DFT results

We ran TASK on an O vacancy with 2 N in place of 2 O beside it near the interface of amorphous HfO2 on amorphous In2O3 (0.6 Å into the amorphous In2O3 from interface 1) (remark: one site in one model; the glass itself may hold the carrier; includes a wider rearrangement of the stack; an unsure charge correction; the same calculation in HSE06 missed its lab check) and found that its (+2/0) charge transition level above the VBM of amorphous In₂O₃ is 1.92 eV.